Simulation summary

Measurements on As7Re3 (Im-3m) find a formation enthalpy of -22.8 kcal/mol (298 K).
Task: estimate the DFT-r2SCAN result for cubic As7Re3 (Im-3m).
Answer: E_f -0.08 eV/atom

Q: What does DFT-PBE give for hexagonal AlMnPt (P63/mmc)?
A: The E_f is -0.62 eV/atom.

Q: What does r²SCAN+U give for BaFeF6 (C2/m)?
A: The E_f is -2.99 eV/atom.

Q: What does r²SCAN+rVV10 give for hexagonal BaPt (P63/mmc)?
A: The E_f is -0.85 eV/atom.

Task: estimate the optB86b-vdW result for cubic INbSe (F-43m).
Answer: E_f -0.77 eV/atom

Task: estimate the DFT-r2SCAN result for tetragonal Ir5Nb2Ni (P4/mmm).
Answer: E_f -0.60 eV/atom

Q: What does r²SCAN+rVV10 give for tetragonal Ni4Sn2Sr (I4/mcm)?
A: The E_f is -0.30 eV/atom.

Task: estimate the r²SCAN+U result for tetragonal Mg4MnO5 (I4/m).
Answer: E_f -2.81 eV/atom